Calculated properties

Task: estimate the r²SCAN result for lanthanum copper oxide (La3Cu3O7) in #8 (remark: the magnetic order is undecided).
Answer: net magnetic moment 0.15 μB per atom

Q: What does r²SCAN give for iron cobalt boride (FeCo3B4) in #25?
A: The net magnetic moment is 0.03 μB per atom.